MACE-MPA-0 (machine-learned potential) run on Ga5N3As2 (R3m, No. 160) finished: mean atomic volume = 15.9 A^3/atom
GGA-PBEsol run on HfAsBi (P4/nmm, No. 129) finished: mean atomic volume = 23.2 A^3/atom